First-principles data

At the hybrid DFT (HSE06) level, polar orthorhombic (Pca21) ZrO2 with Ce on 12.5% of the cation sites, with the dopants filling adjacent cation planes in turn, normal to the polar phase's a axis (stress-free, Zr28Ce4O64 cell, single domain, axis 1 the long one and 3 along the polarization as counted from fluorite) (remark: not checked against measurements) shows a piezoelectric stress constant e33 of -1.71 C/m2, a piezoelectric stress constant e31 of -1.98 C/m2, a piezoelectric stress constant e32 of -1.99 C/m2, a piezoelectric stress constant e15 of -0.28 C/m2 and a piezoelectric stress constant e24 of 0.64 C/m2.